First-principles data

PET-OMAD-S (machine-learned potential) gives Ge2Sn5Si [R3m] (remark: doubtful: the cell and its end members may not have kept one structure) a formation energy referenced to the R3m phases of GeSi3 and GeSn3 of 38.18 meV per atom.

GFN1-xTB (tight binding) gives Ge2Sn3Si3 [R3m] (remark: doubtful: the cell and its end members may not have kept one structure) a formation energy referenced to the R3m phases of GeSi3 and GeSn3 of 73.46 meV per atom.